[PBE0-D3(BJ)//ωB97X-D3(BJ)] the gas-phase dissociative ionization e⁻ + Ir(C5Me5) → Ir⁺ + C5Me5 + 2 e⁻ (remark: not checked against measurements; a ground state's spin is unsure): 0 K thermochemical limit for the reaction = 11.86 eV